Relaxed structures from a DFT study of interstitial Cu at the Te core of the 30° Shockley partial in CdTe (F-43m)

They can include metastable forms and reference structures, such as a clean host or a free molecule. Learned potentials proposed many of the starting structures, and made any amorphous part.

The defect in the dipole's cell (Cd288CuTe288), relaxed in r2SCAN:
577
Lattice="24.8616 -22.7179 1.0841 23.4425 22.7179 -1.3517 0 0 18.5481" pbc="T T T"
Te 14.399 10.812 -0.654
Cd 33.174 11.847 -0.68
Te 30.513 10.874 -0.559
Te 19.812 7.056 -0.477
Te 27.887 7.08 -0.454
Cd 30.543 8.048 -0.533
Te 22.472 10.842 -0.486
Cd 17.082 11.757 -0.545
Cd 25.148 11.795 -0.492
Te 17.116 14.617 -0.547
Te 25.159 14.634 -0.47
Cd 19.806 15.555 -0.474
Cd 27.833 15.6 -0.52
Cd 27.964 4.249 -0.355
Cd 22.489 7.998 -0.443
Te 19.869 18.406 -0.395
Te 27.87 18.434 -0.439
Cd 22.561 19.373 -0.381
Te 30.875 -0.514 -0.126
Cd 17.438 0.38 -0.061
Cd 25.526 0.464 -0.135
Cd 33.488 0.509 -0.124
Cd 31.099 -3.354 0.113
Cd 23.016 -3.315 0.056
Te 36.615 -4.215 0.209
Te 33.911 -8.052 0.251
Cd 36.594 -7.098 0.331
Cd 15.041 -3.255 0.312
Cd 12.416 -7.148 0.566
Te 12.416 -4.353 0.591
Cd 39.324 -3.387 0.607
Te 9.727 -8.056 0.711
Cd 7.103 -3.299 0.817
Te 47.577 -0.499 0.846
Te 7.188 -0.466 0.936
Te 39.59 -0.508 0.902
Cd 44.931 0.471 0.909
Cd 4.56 0.505 1.067
Te 4.877 3.329 1.334
Cd 39.953 4.375 1.318
Cd 7.603 4.241 1.357
Te 39.93 7.178 1.399
Te 7.663 7.089 1.463
Cd 37.23 0.755 1.56
Te 37.253 3.512 1.634
Cd 10.386 7.945 1.606
Cd 34.538 8.118 1.62
Te 34.531 10.929 1.631
Te 13.13 3.182 1.659
Cd 13.063 11.786 1.652
Cd 15.802 4.174 1.817
Te 15.765 7.033 1.754
Te 31.9 7.108 1.783
Cd 18.445 7.979 1.834
Te 18.44 10.832 1.781
Te 26.494 10.854 1.825
Cd 21.122 11.775 1.831
Cd 29.163 11.809 1.764
Te 21.146 14.622 1.845
Te 29.154 14.638 1.792
Te 21.273 3.3 1.947
Cd 31.94 4.287 1.87
Te 23.86 7.074 1.88
Cd 26.529 8.02 1.862
Cd 23.827 15.578 1.852
Te 23.879 18.42 1.932
Cd 26.559 19.396 1.888
Te 29.313 3.287 1.971
Cd 23.941 4.238 1.977
Cd 13.581 0.354 2.062
Te 18.892 -0.491 2.232
Te 26.874 -0.495 2.195
Te 34.869 -0.506 2.207
Cd 21.531 0.477 2.177
Cd 29.525 0.461 2.178
Cd 24.397 -18.443 2.439
Te 24.377 -4.258 2.38
Te 32.49 -4.272 2.445
Cd 19.016 -3.314 2.439
Cd 27.049 -3.329 2.376
Te 21.713 -19.418 2.509
Te 24.469 -15.607 2.526
Cd 27.156 -14.658 2.504
Te 27.174 -11.817 2.526
Cd 29.861 -10.889 2.548
Te 21.779 -8.027 2.534
Te 29.847 -8.041 2.499
Cd 24.453 -7.092 2.483
Cd 35.181 -3.375 2.492
Cd 19.174 -14.615 2.616
Te 35.249 -11.901 2.646
Cd 21.821 -10.856 2.563
Cd 32.536 -7.133 2.558
Te 16.374 -4.295 2.592
Te 19.143 -11.795 2.656
Te 37.94 -8.062 2.663
Cd 16.419 -7.111 2.654
Cd 13.775 -10.883 2.828
Te 13.758 -8.071 2.877
Cd 40.636 -7.158 2.852
Te 40.692 -4.293 2.923
Cd 11.064 -3.429 2.888
Cd 8.382 -7.13 3.038
Cd 43.404 -3.367 3.01
Te 8.38 -4.31 3.12
Te 11.102 -0.622 3.136
Te 43.589 -0.517 3.218
Cd 8.524 0.514 3.234
Cd 40.975 0.513 3.226
Te 3.246 -0.48 3.382
Cd 0.599 0.484 3.442
Te 41.185 3.317 3.621
Te 8.963 3.3 3.688
Cd 38.591 8.11 3.732
Cd 11.731 4.093 3.93
Te 11.717 6.977 3.948
Te 35.904 7.211 3.931
Cd 35.858 4.414 3.966
Te 14.402 10.828 3.985
Cd 33.177 11.851 3.959
Cd 14.393 7.961 4.058
Cd 30.545 8.051 4.104
Te 30.516 10.877 4.078
Cd 17.087 11.766 4.093
Cd 25.155 11.801 4.146
Te 17.118 14.625 4.09
Cd 27.838 15.606 4.118
Te 17.228 3.282 4.176
Te 33.288 3.316 4.197
Te 19.827 7.071 4.162
Te 27.889 7.082 4.182
Cd 22.504 8.009 4.195
Te 22.479 10.851 4.152
Te 25.164 14.64 4.167
Cd 19.809 15.559 4.164
Te 19.872 18.409 4.243
Te 27.877 18.441 4.197
Te 25.309 3.295 4.306
Cd 19.9 4.227 4.255
Cd 27.964 4.251 4.281
Cd 22.564 19.374 4.259
Te 14.916 -0.516 4.52
Te 22.876 -0.482 4.508
Te 30.875 -0.512 4.513
Cd 17.548 0.462 4.534
Cd 25.53 0.467 4.503
Cd 33.488 0.51 4.514
Cd 28.405 -18.442 4.735
Te 28.417 -4.267 4.705
Cd 31.098 -3.352 4.748
Cd 23.027 -3.313 4.696
Te 25.71 -19.403 4.753
Cd 20.425 -18.432 4.836
Te 28.488 -15.601 4.821
Cd 23.15 -14.648 4.849
Cd 25.832 -10.874 4.843
Te 25.804 -8.035 4.805
Cd 28.484 -7.11 4.81
Te 20.366 -4.26 4.762
Te 36.615 -4.216 4.845
Te 20.469 -15.603 4.926
Cd 31.186 -14.674 4.857
Te 23.151 -11.814 4.879
Te 31.212 -11.825 4.869
Te 33.913 -8.057 4.884
Cd 20.435 -7.088 4.858
Cd 15.023 -3.323 4.894
Cd 17.803 -10.861 4.985
Cd 33.914 -10.923 4.951
Te 17.768 -8.04 4.973
Cd 36.594 -7.099 4.965
Te 15.124 -11.794 5.142
Cd 12.419 -7.143 5.209
Te 12.389 -4.329 5.235
Cd 39.324 -3.387 5.242
Te 9.73 -8.049 5.349
Cd 7.111 -3.303 5.453
Te 39.589 -0.508 5.538
Te 47.579 -0.498 5.489
Cd 44.931 0.471 5.548
Cu 11.234 -0.635 5.583
Te 7.221 -0.461 5.576
Cd 4.577 0.504 5.7
Te 4.885 3.33 5.965
Cd 7.603 4.256 5.992
Cd 39.954 4.376 5.956
Te 39.931 7.179 6.037
Te 7.662 7.101 6.096
Cd 37.231 0.757 6.197
Cd 10.38 7.966 6.25
Te 13.153 3.248 6.317
Te 37.254 3.513 6.272
Cd 34.539 8.125 6.258
Te 34.533 10.938 6.27
Cd 13.064 11.798 6.29
Te 15.776 7.056 6.396
Te 31.902 7.113 6.421
Te 18.447 10.845 6.418
Cd 29.17 11.818 6.401
Te 29.163 14.649 6.43
Cd 15.845 4.203 6.474
Cd 31.94 4.291 6.507
Te 23.869 7.08 6.519
Cd 18.459 7.995 6.472
Cd 26.538 8.026 6.5
Te 26.502 10.861 6.463
Cd 21.13 11.784 6.469
Te 21.152 14.63 6.483
Cd 23.834 15.584 6.491
Cd 26.571 19.401 6.53
Te 21.286 3.305 6.592
Te 29.313 3.29 6.608
Cd 23.954 4.243 6.617
Te 23.89 18.426 6.571
Te 26.873 -0.493 6.836
Te 34.871 -0.505 6.844
Cd 13.539 0.457 6.776
Cd 21.539 0.479 6.814
Cd 29.524 0.464 6.817
Te 18.892 -0.478 6.864
Te 24.381 -4.257 7.022
Cd 27.053 -3.327 7.016
Te 21.712 -19.418 7.146
Cd 24.395 -18.442 7.076
Cd 27.154 -14.656 7.14
Te 29.849 -8.039 7.134
Cd 24.457 -7.092 7.122
Te 32.491 -4.27 7.08
Cd 35.183 -3.375 7.128
Cd 19.012 -3.307 7.071
Te 24.469 -15.606 7.162
Te 27.174 -11.815 7.161
Cd 21.825 -10.856 7.203
Cd 29.862 -10.886 7.181
Te 21.783 -8.027 7.176
Cd 32.537 -7.13 7.188
Te 16.36 -4.273 7.214
Cd 19.176 -14.615 7.255
Te 35.248 -11.884 7.282
Te 19.146 -11.796 7.297
Te 37.941 -8.052 7.3
Cd 16.418 -7.095 7.29
Cd 13.773 -10.861 7.47
Te 13.754 -8.045 7.528
Cd 40.639 -7.153 7.49
Te 40.693 -4.288 7.56
Cd 11.062 -3.371 7.555
Cd 43.405 -3.365 7.648
Cd 8.39 -7.115 7.677
Te 8.39 -4.29 7.76
Te 43.589 -0.516 7.857
Cd 8.534 0.535 7.886
Cd 40.975 0.512 7.862
Te 11.124 -0.578 8.025
Te 3.267 -0.474 8.021
Cd 0.615 0.483 8.078
Te 8.963 3.325 8.32
Te 41.186 3.317 8.257
Cd 38.591 8.117 8.367
Cd 11.729 4.12 8.6
Cd 35.858 4.417 8.603
Te 11.715 7.001 8.585
Te 35.905 7.215 8.568
Te 14.405 10.84 8.622
Cd 33.18 11.864 8.598
Cd 14.395 7.975 8.701
Cd 30.547 8.058 8.743
Te 30.52 10.885 8.716
Cd 17.091 11.773 8.732
Te 17.121 14.631 8.728
Te 17.242 3.297 8.827
Te 33.288 3.318 8.833
Te 19.834 7.081 8.8
Te 27.892 7.086 8.821
Cd 22.513 8.016 8.834
Te 22.486 10.857 8.789
Cd 25.162 11.808 8.784
Te 25.172 14.647 8.805
Cd 19.812 15.563 8.802
Cd 27.847 15.613 8.759
Te 27.892 18.449 8.838
Te 25.312 3.297 8.948
Cd 19.916 4.239 8.899
Cd 27.967 4.255 8.92
Te 19.875 18.413 8.88
Cd 22.567 19.377 8.896
Te 14.94 -0.511 9.117
Te 30.876 -0.513 9.149
Cd 25.525 0.469 9.143
Te 22.868 -0.478 9.152
Cd 17.569 0.481 9.181
Cd 33.489 0.512 9.15
Te 28.421 -4.267 9.344
Cd 23.024 -3.31 9.332
Te 25.713 -19.402 9.388
Cd 28.407 -18.442 9.367
Te 25.808 -8.035 9.443
Cd 28.489 -7.111 9.449
Te 20.358 -4.251 9.394
Cd 31.102 -3.353 9.387
Cd 20.427 -18.433 9.474
Te 28.486 -15.6 9.455
Cd 31.18 -14.665 9.491
Cd 23.154 -14.649 9.488
Te 23.156 -11.814 9.517
Te 31.211 -11.817 9.504
Cd 25.836 -10.874 9.482
Te 33.911 -8.041 9.519
Cd 20.433 -7.081 9.494
Te 36.616 -4.212 9.482
Cd 15.007 -3.326 9.532
Te 20.473 -15.604 9.564
Cd 17.803 -10.851 9.62
Cd 33.908 -10.903 9.583
Te 17.765 -8.028 9.607
Cd 36.596 -7.094 9.604
Te 15.125 -11.787 9.776
Cd 12.413 -7.094 9.861
Te 12.368 -4.281 9.908
Cd 39.325 -3.385 9.88
Te 9.734 -8.035 9.989
Cd 7.125 -3.284 10.105
Te 47.584 -0.496 10.122
Te 39.589 -0.506 10.175
Te 7.244 -0.445 10.23
Cd 44.936 0.472 10.183
Cd 4.596 0.504 10.348
Te 4.879 3.334 10.6
Cd 7.59 4.267 10.628
Cd 39.955 4.375 10.591
Te 7.655 7.113 10.729
Te 39.933 7.178 10.67
Cd 37.23 0.758 10.833
Te 37.254 3.514 10.908
Cd 10.363 8.004 10.87
Cd 34.54 8.129 10.895
Te 34.534 10.942 10.907
Cd 13.068 11.801 10.933
Te 13.142 3.234 10.953
Te 15.774 7.061 11.033
Cd 29.175 11.83 11.04
Cd 15.815 4.207 11.109
Cd 31.941 4.293 11.144
Te 31.904 7.115 11.058
Cd 18.459 7.995 11.111
Cd 26.538 8.031 11.138
Te 18.448 10.846 11.056
Te 26.507 10.866 11.102
Cd 21.13 11.784 11.105
Te 21.153 14.631 11.119
Te 29.177 14.662 11.069
Cd 23.835 15.585 11.127
Te 21.285 3.305 11.236
Te 29.315 3.29 11.246
Te 23.869 7.082 11.16
Te 23.891 18.427 11.206
Cd 26.572 19.403 11.166
Cd 23.953 4.244 11.257
Cd 13.581 0.416 11.385
Te 18.868 -0.472 11.522
Te 26.874 -0.493 11.471
Te 34.87 -0.505 11.48
Cd 21.519 0.476 11.458
Cd 29.525 0.464 11.453
Cd 24.4 -18.443 11.714
Te 24.379 -4.256 11.656
Te 32.492 -4.271 11.72
Cd 19.005 -3.303 11.707
Cd 27.052 -3.328 11.651
Te 21.716 -19.417 11.783
Te 24.473 -15.607 11.8
Cd 27.159 -14.658 11.78
Te 27.178 -11.816 11.8
Cd 21.825 -10.855 11.838
Cd 29.865 -10.888 11.823
Te 21.783 -8.026 11.809
Te 29.85 -8.04 11.774
Cd 24.458 -7.091 11.758
Cd 32.539 -7.132 11.832
Cd 35.183 -3.374 11.767
Cd 19.177 -14.613 11.89
Te 35.244 -11.854 11.915
Te 19.147 -11.794 11.929
Te 37.943 -8.048 11.939
Cd 16.418 -7.08 11.928
Te 16.352 -4.261 11.853
Cd 13.773 -10.854 12.103
Cd 40.64 -7.151 12.129
Te 13.755 -8.038 12.16
Te 40.694 -4.287 12.198
Cd 8.404 -7.085 12.317
Cd 43.406 -3.364 12.284
Cd 11.102 -3.281 12.279
Te 8.43 -4.261 12.4
Te 43.589 -0.514 12.491
Cd 40.975 0.513 12.499
Cd 8.562 0.558 12.546
Te 11.168 -0.477 12.596
Te 3.267 -0.473 12.658
Cd 0.616 0.484 12.715
Te 41.186 3.318 12.894
Te 8.951 3.355 12.952
Cd 38.592 8.11 13
Cd 11.709 4.204 13.207
Cd 35.858 4.415 13.239
Te 11.703 7.06 13.203
Te 35.905 7.212 13.202
Cd 33.179 11.865 13.234
Cd 14.401 7.97 13.348
Te 14.407 10.837 13.263
Te 19.824 7.077 13.441
Cd 30.546 8.058 13.379
Te 22.48 10.853 13.427
Te 30.52 10.884 13.353
Cd 17.092 11.771 13.372
Cd 25.156 11.804 13.421
Te 17.121 14.628 13.366
Te 25.168 14.643 13.442
Cd 19.811 15.56 13.439
Cd 27.843 15.61 13.395
Te 17.227 3.295 13.455
Te 33.288 3.317 13.469
Cd 19.901 4.236 13.54
Te 27.891 7.085 13.458
Cd 22.502 8.012 13.473
Te 19.873 18.411 13.517
Te 27.887 18.444 13.473
Cd 22.565 19.376 13.531
Te 25.312 3.296 13.586
Cd 27.966 4.254 13.557
Te 14.911 -0.49 13.803
Te 22.869 -0.48 13.785
Te 30.876 -0.513 13.785
Cd 25.524 0.467 13.777
Cd 33.488 0.511 13.787
Cd 17.541 0.489 13.856
Te 25.715 -19.401 14.027
Cd 28.41 -18.442 14.011
Te 20.358 -4.253 14.026
Te 28.419 -4.268 13.98
Cd 31.1 -3.354 14.024
Cd 23.02 -3.311 13.967
Cd 20.428 -18.432 14.11
Te 28.492 -15.601 14.096
Cd 31.189 -14.673 14.141
Cd 23.153 -14.648 14.124
Te 31.213 -11.823 14.147
Cd 25.835 -10.875 14.118
Te 25.806 -8.036 14.08
Cd 20.432 -7.081 14.127
Cd 28.487 -7.112 14.086
Te 36.616 -4.213 14.12
Te 20.472 -15.603 14.2
Te 23.154 -11.814 14.153
Cd 33.911 -10.914 14.238
Te 17.766 -8.031 14.239
Te 33.912 -8.049 14.163
Cd 36.595 -7.095 14.243
Cd 15.018 -3.286 14.185
Cd 17.803 -10.852 14.253
Te 15.128 -11.795 14.403
Cd 12.411 -7.101 14.495
Cd 39.325 -3.385 14.518
Te 9.732 -8.035 14.627
Te 12.391 -4.291 14.572
Cd 7.122 -3.292 14.734
Te 39.59 -0.507 14.812
Te 47.578 -0.497 14.754
Cd 44.931 0.473 14.819
Te 7.239 -0.457 14.853
Cd 4.6 0.504 14.987
Cd 12.48 0.304 15.114
Te 4.882 3.332 15.242
Cd 39.954 4.374 15.228
Cd 7.604 4.249 15.29
Te 39.932 7.177 15.307
Te 7.663 7.099 15.379
Cd 37.23 0.756 15.469
Te 13.037 3.159 15.497
Te 37.253 3.512 15.544
Cd 10.38 7.964 15.548
Cd 34.538 8.122 15.53
Te 34.533 10.933 15.54
Cd 13.063 11.794 15.57
Cd 15.746 4.086 15.745
Te 15.74 6.974 15.668
Te 31.901 7.11 15.693
Cd 18.412 7.954 15.749
Te 18.432 10.813 15.693
Te 26.501 10.86 15.738
Cd 21.112 11.765 15.743
Cd 29.169 11.821 15.676
Te 29.168 14.651 15.705
Cd 31.94 4.289 15.78
Te 23.865 7.077 15.795
Cd 26.533 8.025 15.774
Te 21.144 14.615 15.756
Cd 23.824 15.576 15.763
Te 23.881 18.419 15.842
Cd 26.563 19.395 15.799
Te 21.279 3.3 15.871
Te 29.314 3.287 15.882
Cd 23.945 4.24 15.894
Te 26.873 -0.495 16.105
Te 34.87 -0.506 16.117
Cd 21.519 0.472 16.092
Cd 29.524 0.461 16.089
Te 18.876 -0.478 16.165
Te 24.376 -4.258 16.292
Cd 18.993 -3.307 16.335
Cd 27.049 -3.329 16.288
Te 21.714 -19.417 16.421
Cd 24.399 -18.443 16.351
Te 24.472 -15.607 16.437
Cd 27.159 -14.658 16.416
Te 27.176 -11.817 16.438
Te 21.779 -8.026 16.446
Te 29.849 -8.042 16.411
Cd 24.454 -7.092 16.394
Te 32.491 -4.272 16.357
Cd 35.182 -3.375 16.404
Cd 19.175 -14.614 16.526
Cd 21.823 -10.854 16.474
Cd 29.864 -10.89 16.462
Cd 32.537 -7.132 16.47
Te 16.351 -4.267 16.5
Te 35.247 -11.884 16.565
Te 19.145 -11.795 16.565
Te 37.941 -8.054 16.576
Cd 16.419 -7.078 16.559
Cd 13.776 -10.876 16.732
Te 13.764 -8.065 16.78
Cd 40.638 -7.155 16.765
Te 40.693 -4.29 16.835
Cd 43.404 -3.366 16.921
Cd 11.064 -3.243 16.886
Cd 8.395 -7.094 16.956
Te 8.41 -4.277 17.038
Te 43.588 -0.516 17.128
Cd 40.975 0.513 17.137
Cd 8.633 0.413 17.173
Te 3.25 -0.48 17.283
Cd 0.603 0.484 17.347
Te 11.219 -0.52 17.424
Te 41.185 3.318 17.532
Te 8.93 3.263 17.601
Cd 38.592 8.107 17.638
Cd 11.69 4.032 17.826
Te 35.904 7.209 17.839
Cd 35.858 4.413 17.876
Te 11.713 6.938 17.856
Cd 14.381 7.942 17.965
Te 17.201 3.233 18.087
Te 33.288 3.315 18.106
Te 25.31 3.292 18.221
Cd 19.858 4.208 18.162
Te 14.842 -0.544 18.312
Te 22.873 -0.483 18.419
Cd 28.409 -18.444 18.647
Te 28.417 -4.269 18.616
Te 25.712 -19.403 18.664
Cd 20.426 -18.432 18.747
Te 28.489 -15.602 18.733
Te 25.804 -8.036 18.716
Cd 28.485 -7.112 18.722
Te 20.354 -4.254 18.661
Te 20.47 -15.603 18.837
Cd 31.187 -14.676 18.777
Cd 23.151 -14.648 18.76
Te 23.151 -11.814 18.79
Te 31.212 -11.825 18.785
Cd 25.833 -10.875 18.755
Cd 20.429 -7.08 18.766
Cd 17.801 -10.855 18.89
Cd 33.911 -10.917 18.873
Te 17.763 -8.035 18.874
Te 15.126 -11.798 19.043
